DFT results

crystal	system	theory	remark	stretching force constant between H and Se (the nearest Se) [eV/Å²]	stretching force constant between H and Zn (the nearest Zn) [eV/Å²]	stretching force constant between H and Zn (the 2nd to 4th nearest Zn) [eV/Å²]	stretching force constant between H and Se (the 2nd to 4th nearest Se) [eV/Å²]
sphalerite zinc selenide	H interstitial defect, defect charge of +1	r²SCAN	rough, as an atom is too loosely held to be harmonic	18.7	-0.2	0.2	0.2